We ran r²SCAN+rVV10 on a free-standing (112) film of 7 cation layers cut from tetragonal (P42/nmc) HfO2 (indexed on a 3.6 × 3.6 × 5.2 Å cell, bare) (remark: not checked against measurements) and found that its average Bader charge on the cations of cation plane 1, counting inwards from the surface (mean of the two sides) is 2.59 e, its average Bader charge on the cations of cation plane 2, counting inwards from the surface (mean of the two sides) is 2.62 e, its average Bader charge on the cations of cation plane 3, counting inwards from the surface (mean of the two sides) is 2.66 e and its average Bader charge on the cations of cation plane 4, counting inwards from the surface (mean of the two sides) is 2.66 e.
We ran PBEsol on orthorhombic antipolar HfO2 (space group No. 61, Pbca) containing holmium on 6.25% of its cation sites and charge-balancing oxygen vacancies on 1.56% of its O sites (cell and ions relaxed to zero stress, single Hf30Ho2O63 SQS cell) (remark: not checked against measurements) and found that its shortest axis of the pseudocubic unit cell is 5.022 Å, its bpc (apc ≤ bpc ≤ cpc) is 5.066 Å and its pseudocubic long-axis length is 5.232 Å.
We ran r²SCAN on HSE06 geometries on Ge_Y–V_Y in bixbyite yttrium oxide (charge -1, spin 1/2, on the Y site with 6 O at a mean 2.28 Å and the Y site with 6 O at a mean 2.28 Å, about C1 symmetry, nucleus: Ge with 4 O at 1.76 to 1.81 Å, part of the defect, 2.85 Å from the atom with the most spin) (remark: this charge is never the stable one) and found that its ⁷³Ge NQCC (eQV_zz/h) is 29.1 MHz and its Voronoi spin population of the atom is -0.004 electrons.
When the aqueous Ge(SiH3)3-SiH3 + NH2O⁻ reaction (Ge–Si cleavage, SiGe cluster model) (explicit solvation by 3 extra waters, 1 molar etchant, direct channel, not via an adduct) is calculated with LC-ωPBE-D3(BJ)/SMD//B3LYP-D4 (remark: this method missed its lab check), the Gibbs energy change ΔG for forming the prereaction complex from the separated reactants at 25 °C is 30.2 kJ mol⁻¹, the Gibbs energy with respect to the infinitely separated reactants of the intermediate with the bond cleaved and a new group attached to the centre at 25 °C is 135.0 kJ mol⁻¹, the ΔG‡ of TS2 (Ge–O bond making with H transfer, 25 °C) measured from the separated reactants is 148.3 kJ mol⁻¹ and the relative Gibbs energy of the post-reaction complex (25 °C, separated reactants as zero) is 66.2 kJ mol⁻¹.